| crystal | symmetry | case | functional | remark | result |
|---|---|---|---|---|---|
| Ir₃NbW₂ | No. 123 | - | r2SCAN meta-GGA | - | cell volume per atom 15 Å3/atom |
| scheelite-type lutetium vanadate | No. 88 | +1% (110) biaxial strain, out-of-plane dimension fixed | DFT (PBEsol) | - | lowest zone-center optical phonon frequency (negative if imaginary) 105.4 cm^-1; ⟨ε_∞⟩ 5.270; direction-averaged n(0) 2.296 |
| Ga₃InSTe₃ | No. 156 | - | rVV10 | without LO-TO splitting | highest phonon wavenumber at q = 0 (without LO–TO splitting) 268 cm^-1 |
| CuLaSi₃ | No. 42 | - | DFT (PBEsol) | - | cell volume per atom 17 Å3/atom |
| LaNiSb₂ | No. 129 | - | r2SCAN meta-GGA | - | cell volume per atom 25 Å3/atom |
| HfO₄Zn₂ | No. 12 | +0.5% (010) biaxial strain | HSE06+BSE | - | BSE refractive index at 589 nm 2.051 |
| Ge₈Mg₃Zn | No. 166 | - | vdW-DF2 | - | formation energy from the elements 0.0 eV per atom |
| Mg₂ORaS₂ | No. 71 | - | DFT (PBEsol) | - | formation energy from the elements -1.9 eV per atom |